Hg substituting for Au in AuAg3 [I4/mmm] (1 in 8) was studied in HSEsol, where its DOS near EF (about ±0.4 eV) equals 0.229 states/eV per atom.

Within HSE06, the (100) surface of SrAu5Ga [I-4m2] (10.7 Å film) (remark: doubtful: it includes the strain energy of another functional's geometry) is found to have a specific surface energy of 0.81 J m-2.

Within PBEsol+U+SOC, a zinc-on-silicon substitution in C40 chromium disilicide (1 in every 18 substituted) (remark: doubtful: the moment doesn't fit the electron count, so bands are partly filled on this k-mesh) is found to have a computed E_LUMO − E_HOMO of 0.000 eV.

Ta4CuTe4Se4 [F-43m] was studied in optB86b-vdW, where its DOS near EF (about ±0.4 eV) equals 0.702 states/eV per atom.

Within r2SCAN+D3(BJ)-ATM, rhombohedral Ag3GaBi3S8 [No. 166] is found to have a DOS near EF (about ±0.4 eV) of 0.259 states/eV per atom.

Within HSE06, a neutral interstitial lithium atom in rhombohedral Sr2ScRuO6 [No. 148] (30 atoms/cell) (remark: not the ground state) is found to have a computed E_LUMO − E_HOMO of 0.000 eV, a total spin magnetic moment of the cell of 8 μB and a largest local magnetic moment (spin contribution) of 1.750 μB.

Within HSE06, a neutral vacant tellurium site in orthorhombic Sc5Ge2Te2 [No. 64] (36-atom supercell, referenced to the pure elements) (remark: doubtful: it includes the strain energy of another functional's geometry) is found to have a defect formation enthalpy ΔHf of 4.12 eV.

Within r2SCAN, Sb substituting for Te in Mg2CdHgTe4 [I-4] (1 in 16) is found to have a substitutional energy of 1.90 eV.

Within WC, a neutral vacant strontium site (site 1 of 2) in tetragonal Sr3ScIn12 [No. 123] (32 atoms/cell) is found to have a DOS near EF (about ±0.4 eV) of 0.543 states/eV per atom.

Within r2SCAN+rVV10, a sulfur-on-oxygen substitution in rhombohedral K2H6PbO6 [No. 148] (1 in every 24 substituted) (remark: doubtful: it relaxed to a cell whose proportions differ from the given one's by over 8%) is found to have a substitutional energy of 2.36 eV.

Within r2SCAN+D3(BJ), an iodine-on-sulfur substitution in cubic Ag4TeO4S [No. 198] (1 in every 4 substituted) is found to have a total spin magnetic moment of the cell of 0.997 μB and a largest local magnetic moment (spin contribution) of 0.184 μB.

Within LDA, a silicon-on-germanium substitution (8-fold site) in trigonal Pd25Ge9 [No. 147] (1 in every 9 substituted) is found to have a DOS near EF (about ±0.4 eV) of 0.437 states/eV per atom.

Within PBEsol, monoclinic ZnVF5 [No. 15] is found to have a largest local magnetic moment (spin contribution) of 1.587 μB.

The (100) surface of monoclinic AgIBr2 [No. 12] (7.4 Å thin film) was studied in PBEsol+D3(BJ), where its ionization potential equals 5.56 eV.

Within HSE06, monoclinic Sn4SeSTe2 [No. 6] (remark: doubtful: it includes the strain energy of another functional's geometry) is found to have an excess enthalpy over a mechanical mixture of Pmc21 Sn2STe and Pmc21 Sn2SeTe of 0.691 meV atom⁻¹.

A titanium-on-nickel substitution in hexagonal barium nickel trioxide (BaNiO3) [No. 186] (1 in every 6 substituted) was studied in PBEsol+DMFT, where its largest long-lived d-shell local moment in the paramagnetic state equals 0.046 μB and its max. instantaneous d moment equals 1.189 μB.